Within r2SCAN+rVV10, a nanosheet of Hf₂ZrTiS₈ (hafnium zirconium titanium sulfide) (P2/m) (2 monolayers) is found to have an E_vac − E_CBM of 5.65 eV.
Within DFT (LDA), a sheet of Janus PtSSe (P3m1) (2 layers) (remark: doubtful) is found to have a valence band maximum below the vacuum level of 4.87 eV.